DFT results

## pair of neutral Mn and Hg atoms in vacuum, lowest-lying electronic state obtained
scalar-relativistic r²SCAN results
energy of the next electron configuration found above the lowest (1.8 Å apart): 0.15 eV
energy of the next electron configuration found above the lowest (2 Å apart): 0.03 eV
energy of the next electron configuration found above the lowest (2.2 Å apart): 0.15 eV
energy of the next electron configuration found above the lowest (2.4 Å apart): 0.35 eV
energy of the next electron configuration found above the lowest (2.6 Å apart): 0.57 eV
energy of the next electron configuration found above the lowest (2.8 Å apart): 0.78 eV

## complex between the products TiCl3 and HCl of the gas-phase TiCl4 + H abstraction reaction, multiplicity = 2
PW6B95-D3(BJ)//ωB97X-D3(BJ) results
remark: not checked against measurements
enthalpy at 298 K relative to the separated reactants: -100.2 kJ/mol

## decomposition of surface-bound CH3CH2OH to surface-bound CH2CH2OH and hydrogen adatom on Mo(110)
harmonic transition-state theory on rev-vdW-DF2 results
remark: this method missed its lab check on barriers
log10 of the forward rate constant in s⁻¹ (200 °C): 7.0
log10 of the forward rate constant in s⁻¹ (300 °C): 7.9
log10 of the forward rate constant in s⁻¹ (400 °C): 8.5
log10 of the backward rate constant in s⁻¹ (300 °C, per site at unit coverages): 3.0
log10 of the reaction probability per collision from the gas (300 °C): -1.1

## the reaction Ir(acac)* + O* → Ir(CH3C(O)CC(CH3)O)* + OH* on Ir(211), acac: acetylacetonate
RPBE//rev-vdW-DF2 results
remark: this method puts whole depositions too far uphill
reaction energy (each species adsorbed separately): 0.23 eV

## gaseous Ru(allyl)I(CO)3⁺, doublet, cation of: (allyl)tricarbonyliodoruthenium
ωB97X-D3(BJ) results
Hirshfeld charge on the Ru atom: 0.31 e
Hirshfeld charge on the allyl ligand: 0.21 e
Hirshfeld charge on the I atom: 0.13 e
least positive Hirshfeld charge on one carbonyl ligand: 0.11 e
most positive Hirshfeld charge on one carbonyl ligand: 0.13 e
Hirshfeld spin population on the Ru atom: 0.31

## clean Si(001)-2×1 at an in-plane strain of −3.0%, neutral Sn atom on Si's site, slab model with a 2.22 nm² lateral cell
r²SCAN+rVV10 results
remark: this method missed its lab check
segregation energy from the ninth atomic layer to the sixth atomic layer (negative if favourable): -0.03 eV

## step SiHN(C(CH3)(NCH(CH3)2))(CH(CH3)2)(ad) → SiN(C(CH3)(NCH(CH3)2))(CH(CH3)2)(ad) + H(ad) at the Ni-terminated (100) face of δ-phase Ni2Si (axis convention b < a < c)
harmonic transition-state theory on optB88-vdW//rev-vdW-DF2 results
remark: the same calculation in rev-vdW-DF2 missed its lab check on barriers; the surface itself rearranges
log10 of the forward rate constant in s⁻¹ (200 °C): 13.0
log10 of the forward rate constant in s⁻¹ (300 °C): 13.1
log10 of the forward rate constant in s⁻¹ (400 °C): 13.1
log10 of the backward rate constant in s⁻¹ (300 °C, per site at unit coverages): 10.6

## one Cu atom on free-standing pristine monolayer 1H-MoSe2, at the transition state for passing through
r²SCAN+rVV10 results
distance from the sheet's mid-plane: 0.00 Å
Bader charge of Cu: 0.16 e
Hirshfeld moment of Cu: 0.11 μB
net spin moment: 1 μB
shortest Cu-Mo distance: 2.29 Å
shortest Cu-Se distance: 2.48 Å

## vacuum-separated HfO2 (010) slab containing 2 cation planes and constructed from the nonpolar orthorhombic structure (space group Pbcn), Miller indices referred to a 4.9 × 5.7 × 5.2 Å cell, clean surface
r²SCAN+rVV10 results
remark: not checked against measurements
surface stress along the cell's 4.90 Å edge (positive if tensile): 1.10 N/m
surface stress perpendicular to the cell's 4.90 Å edge (positive if tensile): 3.25 N/m
magnitude of the shear surface stress along the cell's 4.90 Å edge: 5.32 N/m

## Ru2Al3 (I4/mmm), averaged over orientations, single crystal with fully diffuse surfaces
r²SCAN + a Boltzmann size-effect model results
remark: not checked against measurements; its bulk resistivity comes from a calculation that missed its lab check
square-wire resistivity at 295 K (5 nm wide): 53.1 μΩ cm
square-wire resistivity at 295 K (10 nm wide): 32.4 μΩ cm
square-wire resistivity at 295 K (20 nm wide): 21.8 μΩ cm
square-wire resistivity at 295 K (50 nm wide): 15.3 μΩ cm

## alpha-quartz SiO2 (P3221), interstitial Cr, in the lowest form on its migration path
hybrid DFT (HSE06) results
remark: not checked against measurements
relaxation volume (charge +2, Fermi level at the valence band top): 2.1 Å³
relaxation volume (charge +2, Fermi level at the conduction band bottom): 35.8 Å³

## Bi/1H-WS2 monolayer with one upper-face S monovacancy (one Bi atom, no substrate), landing site when arriving from above, periodic 80-atom sheet
r²SCAN+rVV10 results
highest filled level relative to the vacuum (on the atom's side): -5.57 eV
lowest empty level relative to the vacuum (on the atom's side): -5.25 eV

## tetragonal germania, Al dopant on a Ge site (Al(Ge)), charge 0, spin 1/2, about Cs symmetry, nucleus: O with 3 Ge at 1.89 to 1.90 Å, 2.66 Å from the atom with the most spin, mean of 2 alike
hybrid DFT (HSE06) results
isotropic ¹⁷O hyperfine coupling a: -2.63 MHz
axial ¹⁷O hyperfine coupling b (A∥ = a + 2b): -5.11 MHz
quadrupole coupling eQVzz/h of ¹⁷O: 7.63 MHz
field-gradient asymmetry η: 0.19
net spin on the atom (in its Voronoi cell): 0.025 electrons
net s spin on the atom (in its PAW sphere): 0.001 electrons

## P substituting for Al at the Σ7 (321)[-111] symmetric tilt grain boundary in CsCl-type RuAl, energetically preferred site, 1.00 nm² of boundary area per solute atom
DFT (r2SCAN) results
shortest P-Ru distance from the solute: 2.31 Å
shortest P-Al distance from the solute: 2.72 Å
Bader charge of the P solute: -0.30 e
Voronoi volume of the P solute: 11.7 Å³

## gas-phase IrCl3 + HCl → IrHCl4 oxidative addition transition state, reaction in the triplet state
ωB97X-D3(BJ) results
magnitude of the imaginary frequency: 750 cm-1
total Hirshfeld charge on the first reactant's atoms: 0.00 e
net spin population on the first reactant's atoms: 2.01

## vacuum-separated ZrO2 (001) slab containing 6 cation planes and constructed from the non-centrosymmetric orthorhombic structure (space group Pca2_1), polar axis along c, under +3% biaxial strain, 1 OH⁻ adsorbed on the positive surface and 1 H⁺ on the negative surface per 28 Å² cell
r²SCAN on r²SCAN+rVV10 geometries results
remark: not checked against measurements
energy of the equally strained crystal that it was cut from relative to the bulk monoclinic (P21/c) phase without strain: 112.7 meV per cation

## CN/MoSi2(110) (tetragonal phase, Mo/Si-terminated)
RPBE//rev-vdW-DF2 results
remark: the same calculation in rev-vdW-DF2 missed its lab check
formation energy (against CH4(g), NH3(g) and H2(g)): 2.81 eV

## amorphous InGaZnO4 (a-InGaZnO4), O atom (neighbours Ga at 1.85 Å (which has 4 O), Ga at 1.85 Å (3 O), In at 2.14 Å (5 O); 2.66 Å from the defect) at an O vacancy (charge +1; the missing O was bonded to 1 In, 1 Ga and 1 Zn; nearest metals Zn at 1.9 Å, Ga at 2.0 Å, In at 2.6 Å, Ga at 2.6 Å and In at 2.9 Å)
DFT (r2SCAN) results
remark: a learned potential made the glass; it may ionize in a larger cell; this form is never the stable one in HSE06
net s spin on the atom (in its PAW sphere): 0.006 electrons
net p spin on the atom (in its PAW sphere): 0.047 electrons

## amorphous TiO2 with 4.1 OH per nm², reaction O-H* + TiCl4 → O-TiCl3* + HCl at a full inhibitor layer of bis(dimethylamino)dimethylsilane (bound by SiMe2(NMe2)2 + H* → SiC4H12N* + C2H7N; 2.0 per nm²), 1.46 nm² cell, gas at 10 Pa
transition-state theory on rev-vdW-DF2//r²SCAN+rVV10 results
remark: not checked against measurements; from a constrained structure, not a true saddle; one patch of a glass that a learned potential made; the products lie above the transition state; with estimated vibrations
Arrhenius activation energy of the reaction from the adsorbed state (250 °C): 0.22 eV
log10 of the rate constant of the reaction from the adsorbed state in s⁻¹ (250 °C): 9.5
log10 of the reaction probability per collision (250 °C): -5.7

## Mg/Hf co-substituted AlN in the layered hexagonal phase, kept flat, with cation-site fractions of 4.17% and 4.17%, respectively, zero stress, one Al44Mg2Hf2N48 special quasirandom structure (SQS)
DFT (LDA) results
remark: not checked against measurements
lattice constant a: 3.306 Å
lattice constant c: 4.136 Å

## rutile TiO2 codoped with 1 Al_Ti and 1 Ta_Ti per 16 f.u., lowest arrangement found, stress-free, space group Fmmm, the ideal rutile cell's axes a ≤ b, single domain at 0 K and fixed strain
r²SCAN+rVV10 with PBEsol's Born charges and ε∞ results
remark: this method missed its lab check; functionals disagree over twofold along one direction; undoped rutile TiO2 comes out much too soft
mean static permittivity: 218
static permittivity along a: 198
static permittivity along b: 198
static permittivity along c: 259

## L21 Cu2HfAl
r²SCAN + Boltzmann transport results
remark: this method missed its lab check
electron mean free path at 295 K, as ρλ over the phonon-limited resistivity: 9.17 nm
current-weighted electron mean free path at 295 K: 9.31 nm

## clean (100) surface of TiN, C atom (bonded to 3 H and O; one of 4 alike) of intact adsorbed Hf(OMe)4, adsorption density 0.86 nm⁻²
r²SCAN ΔSCF on r²SCAN+rVV10 geometries results
remark: not checked against measurements
core-level C 1s binding-energy shift (relative to C bonded to 3 H and O in gaseous Hf(OMe)4, after adding the adsorbate-free surface's work function): -1.93 eV
initial-state part of the C 1s shift (relative to C bonded to 3 H and O in gaseous Hf(OMe)4, after adding the adsorbate-free surface's work function): 0.31 eV
final-state (screening) part of the C 1s shift (relative to C bonded to 3 H and O in gaseous Hf(OMe)4, after adding the adsorbate-free surface's work function): -2.24 eV

## ordered Hf0.5Zr0.5O2 (Pc, No. 7), Pt dopant on a Hf site (Pt(Hf)), overall spin moment 1 μB when the defect charge is +1, 0 μB when it is 0
DD-r²SCAN results
transition level above valence band (+1/0): 1.39 eV
transition level below conduction band (+1/0): 4.94 eV